Simulation summary

* cubic Co1 Fe1 Ge1 V1 (F-43m), substitutional Ta on the vanadium site, substituted fraction x = 1/8: WC near-Fermi-level density of states (DOS, window half-width ≈ 0.4 eV) 0.686 states/eV per atom, net spin magnetic moment per cell 15.69 μ_B, highest spin moment of any atom 1.035 μ_B
* ZrAsBr (P3m1): PW91 (remark: doubtful) hole effective mass (harmonic mean over directions) 1.105 mₑ
* tetragonal Al1 Co2 Fe1 (P4/mmm): PBE average v_F 5.253 10⁵ m/s, Hill-averaged shear modulus G_H 103.8 GPa, E_Hill 262.8 GPa, elastic constant C11 278.8 GPa, elastic constant C12 146.6 GPa, elastic constant C13 139.8 GPa
* trigonal ordered Mg0.25Cd0.25Zn0.5S (P3m1): PBEsol static relative permittivity 9
* orthorhombic B4 Cr1 (110) surface (Immm), 9.7 Å thick layer: PBE (remark: doubtful: it includes the strain energy of another functional's geometry) surface energy 2.6 J/m^2
* Fe2CoNi (Pmmm), (110) surface, 8.2 Å film: PBE mean NN distance 2.455 angstrom, film thickness measured between the outermost atomic centers 6.165 angstrom, minimum distance between any two atoms 2.439 angstrom
* Zn4S3Se (P3m1), neutral Se vacancy, 32-atom cell, from the pure elements: PBE ΔE_f 3.3 eV
* wurtzite ZnSe (11-20) surface, 4.0 Å thick layer: LDA surface energy 0.4 J/m^2; vs lab value: ZnSe (F-43m): surface energy 0.6 J/m² ((110) face, fracture energy, fracture experiments)
* rhombohedral ordered SnS1.25Se0.75 (R3m): PET-OMat-S (machine-learned potential) elastic constant C44 22.70 GPa, Poisson's ratio ν_H in the Hill approximation 0.226, speed of sound (longitudinal, polycrystalline) 3.810 km s⁻¹, transverse elastic wave velocity in the polycrystal 2.267 km s⁻¹, Debye temperature from elastic constants 253.5 K
* rhombohedral C1 N1 Na1 O1 (11-20) surface (R3m), 3.5 Å thick layer: LDA EA 1.9 eV
* HfO2 (P42/nmc), (100) surface, 21.6 Å film: PET-MAD-S 1.6 (machine-learned potential) surface energy 1.3 J/m^2
* rocksalt SrTe, substitutional Zn on the Sr site, substituted fraction x = 1/16: r2SCAN ΔE_sub 4.2 eV